Computed values

When LuTiO₃Cl (C2/m, #12) (600 K) is calculated with r2SCAN meta-GGA, the frequency at which the normalised accumulated lattice thermal conductivity reaches 50% is 58 1/cm and the frequency at which the normalised accumulated lattice thermal conductivity reaches 90% is 410 1/cm. We ran HSE06 + SOC on Na₂AgAs (Cmcm, #63) and found that its S (undoped, τ ∝ 1/DOS, 600 K) is -744 uV/K and its S (undoped, τ ∝ 1/DOS, 900 K) is -581 uV/K. When conduction-band electrons in iridium diselenide (Pnma, #62) is calculated with r2SCAN + SOC (remark: The undoped crystal's own electrons and holes change the coefficient by 10 μV/K or more up to 10²¹ per cm³ at 300 K, up to 10²¹ at 600 K and up to 10²¹ at 900 K, and the second set's often at heavier doping and lower temperature too. Those values, of which some even have their sign reversed, hang on the overlap, and on giving electrons and holes the same relaxation time. r2SCAN can close a real gap. HSE06 gives these bands no gap), the (PF/τ)_max (300 K) is 2.1 ×10¹⁰ W/(m K² s), the (PF/τ)_max (600 K) is 1.2 ×10¹⁰ W/(m K² s) and the (PF/τ)_max (900 K) is 0.50 ×10¹⁰ W/(m K² s). We ran r2SCAN meta-GGA on In₆WO₁₂ (R3̄, #148) and found that its thermal-expansion term (dE_g/dT)_TE at room temperature is -0.23 meV/K, its thermal-expansion term of the zero-point band-gap renormalisation is -68 meV and its thermal expansion (TE) correction to the static-lattice bandgap at room temperature is -108 meV. We ran r2SCAN meta-GGA on TlIn₃S₅ (C2/m, #12) and found that its hull distance is 0.0 meV per atom, its cohesive energy (E_coh) is 3.42 eV atom⁻¹, its volumetric mass density is 5.38 g cm⁻³ and its ΔEf with SOC is -0.726 eV atom⁻¹. We ran r2SCAN meta-GGA on sillimanite (Al₂SiO₅) (300 K) and found that its cubic-to-harmonic force ratio in percent at classical thermal displacements is 12, its percentage of the inverse lifetime of heat-carrying phonons due to four-phonon collisions is 8 and its percentage contribution of tunneling to thermal conductivity is 4. We ran r2SCAN+rVV10 on ordered GeSe₀.₅S₀.₅ (R3m, #160) (300 K) and found that its lattice thermal conductivity along the a axis within a single 100 nm grain is 2.1 W m-1 K-1, its b-axis κph within one 100 nm crystallite is 2.1 W m-1 K-1 and its lattice thermal conductivity along the c axis within a single 100 nm grain is 0.30 W m-1 K-1. When hole transport in germanium monosulfide (P4/nmm, #129) is calculated with r2SCAN + SOC (remark: The undoped crystal's own electrons and holes change the coefficient by 10 μV/K or more up to 10¹⁸ per cm³ at 900 K, and the second set's often at heavier doping and lower temperature too. Those values hang on the gap, and on giving electrons and holes the same relaxation time. r2SCAN usually makes a gap too narrow. HSE06 gives these bands a gap of 1.13 eV), the thermopower S with 1e+18 carriers/cm³ at room temperature is 407 uV/K, the thermopower S with 1e+19 carriers/cm³ at room temperature is 220 uV/K, the thermopower S with 1e+20 carriers/cm³ at room temperature is 104 uV/K and the thermopower S with 1e+21 carriers/cm³ at room temperature is 42 uV/K.